At the r²SCAN level, CdTiTeO6 [P-31c] shows an electron band mass of 0.77 m0.